Simulation summary

[DD-PBE0 on HSE06 geometries] wurtzite AlN, substitutional Li on the Al site next to substitutional Y on the Al site (LiAl–YAl), charge -1, spin 1/2, about Cs symmetry, nucleus: Al with 4 N at 1.84 to 1.91 Å, 1.84 Å from the atom with the most spin, mean of 2 alike: ²⁷Al nuclear quadrupole coupling constant (NQCC) = 4.84 MHz, spin-up minus spin-down electron count in the atom's Voronoi cell = -0.001 electrons
[BEEF-vdW on rev-vdW-DF2 geometries] pristine (111) facet of Ir, ordered monolayer of the phosphonic acid C6H7O3P (R-PO(OH)2 → RPO3H* + ½ H2, R = phenyl) (remark: not checked against measurements; a thicker slab probably binds a little more strongly; a small difference, which magnifies errors): energy change per molecule added on taking the packing density from 3.93 to 4.49 per nm² (negative if energy is released) = 0.6 eV, energy change per molecule added on taking the packing density from 4.49 to 5.24 per nm² (negative if energy is released) = 0.9 eV
[optB86b-vdW on r2SCAN geometries] Re (#194), Mn solute (remark: the same calculation in r2SCAN missed its lab check on differences between solutes): equilibrium vacancy-mechanism diffusion activation energy Q, measured from its lowest-energy site = 4.84 eV
[r2SCAN] monoclinic ZrO₂, substitutional As on the Zr site (AsZr), total spin moment of 1 μB in the 0 charge state and 0 μB in the -1 charge state (remark: one charge is never the lowest (negative U); such values missed their lab check): reorganization energy in charge state 0, from the optimized geometry of charge state -1 = 0.84 eV, HR factor, q = 0, starting at the q = -1 geometry = 19, effective harmonic phonon energy of the q = 0 potential energy curve in the 0/-1 configuration coordinate diagram = 36 meV, reorganization energy in charge state -1, from the optimized geometry of charge state 0 = 1.06 eV, HR factor, q = -1, starting at the q = 0 geometry = 24, effective harmonic phonon energy of the q = -1 potential energy curve in the 0/-1 configuration coordinate diagram = 39 meV
[PBEsol on rescaled r2SCAN geometries] IrO₂ (#136), I bound to the O vacancy (remark: not checked against measurements; the small cell strains the interstitial, raising its energy): common logarithm of the vacancy content per matrix atom that puts half of the I in I–vacancy complexes at 100 °C = -62.4, common logarithm of the vacancy content per matrix atom that puts half of the I in I–vacancy complexes at 400 °C = -34.6, common logarithm of the vacancy content per matrix atom that puts half of the I in I–vacancy complexes at 800 °C = -21.8
[PBEsol on HSE06 geometries] m-HfO₂, substitutional C on the O site next to substitutional Lu on the Hf site (CO–LuHf), charge 0, spin 1/2, on the O site with 3 Hf at a mean 2.08 Å, about C1 symmetry, nucleus: Lu with 6 O at 2.15 to 2.33 Å, part of the defect, 2.86 Å from the atom with the most spin: spin-up minus spin-down electron count in the atom's Voronoi cell = 0.003 electrons
[r2SCAN] HfZrO4 (P-1), Li on Zr's site, an ordered alloy: no. of unpaired e⁻ (charge -1) = 0.0, no. of unpaired e⁻ (charge -2) = 1, no. of unpaired e⁻ (charge -3) = 0.0
[rev-vdW-DF2] hydroxylated α-cristobalite SiO₂(101) (single silanols, 4.9 OH/nm²), band of the Mo-O stretch of OH bonded to Mo (mixed with the motion of the slab's own bonds; one mode per cell) at the reacting site after the step O-MoCl3(OH)* + H2O → O-MoCl2(OH)2* + HCl (earlier: MoCl5 binds at O-H and loses Cl as HCl, then H2O replaces the grafted group's Cl with OH, releasing HCl), lateral cell size 1.6 nm² (remark: such values missed their lab check in r2SCAN+rVV10; the product may have lower forms; less sure, as it couples to atoms that were held): harmonic frequency = 661 1/cm
[HSE06 on r2SCAN geometries] amorphous In-Ga mixed oxide with a molar In-to-Ga ratio of 2:1, O atom (bonded to 1 In and 2 Ga; 2.88 Å from the defect) at an O vacancy (charge 0; the missing O was bonded to 2 In and 2 Ga; nearest metals In at 1.7 Å, Ga at 1.7 Å, In at 2.1 Å, Ga at 2.9 Å and Ga at 3.6 Å) (remark: such values missed their lab check; a learned potential made the glass; includes a lasting rearrangement of the glass): oxygen-17 quadrupolar coupling C_Q = 5.16 MHz
[DD-RSH-CAM] ZrSiO₄ (#141), substitutional Rh on the Zr site (RhZr): zero-phonon energy for electron capture at a centre of charge 0 = 5.72 eV, dFC (electron capture, initial charge state 0) = 0.87 eV, average phonon energy ⟨ħω⟩ for electron trapping at a defect of charge 0 = 97 meV, lower bound on the HR factor for electron capture at charge 0 = 9.0, classical ΔEb for nonradiative electron capture at charge 0 = 6.77 eV, emission maximum assuming radiative electron capture by a center of charge 0 = 4.85 eV
[r2SCAN on HSE06 geometries] β-Ga₂O₃ (#12), substitutional Be on the Ga site next to substitutional F on the O site (BeGa–FO), charge +1, spin 1/2, on the Ga site with 4 O at a mean 1.84 Å and the O site with 3 Ga at a mean 1.91 Å, about C1 symmetry, nucleus: Ga with 6 O at 1.91 to 2.13 Å, 2.13 Å from the atom with the most spin: ⁶⁹Ga quadrupole coupling constant = 15.1 MHz, spin-up minus spin-down electron count in the atom's Voronoi cell = -0.006 electrons
[PBEsol on rescaled r2SCAN geometries (VASP)] Ag (#225), interstitial B atom at a coherent twin interface on the (111) plane, with respect to its lowest-energy site in the bulk (remark: not checked against measurements): segregation energy at a site with 6 silver neighbours, 1.2 Å from the fault centre = -0.072 eV